First-principles data

crystal, symmetry, method, result
orthorhombic HfZr2N4, #62, DFT-HSE06, calculated E_g^dir 0.66 eV; crystal density 8.51 g/cm3; energy relative to competing phases 78 meV/atom
monoclinic TeOF2, #4, r2SCAN+rVV10, calculated E_g^dir 4.77 eV